Calculated properties

Compound & Case & Method & Result \\
\hline
Si(110):H with one Si–H bond per top-layer atom & reaction Si-H* + SnCl4 → Si-Cl* + SnHCl3, 1.25 nm² of surface per supercell & r2SCAN+rVV10 & product-state length of the newly formed Si–Cl bond 2.09 Å \\
hydroxylated α-quartz SiO₂(0001) with 9.7 geminal silanols per nm² & etch step (*O)2SiF2 + HCl(g) → (*O)SiClF2 + *OH (HCl breaking the Si-O back bond), periodic surface cell, 1.44 nm² in area & r2SCAN+rVV10 & Si-Cl distance of the newly formed bond in the product 2.03 Å; O-H distance of the newly formed bond in the product 0.96 Å \\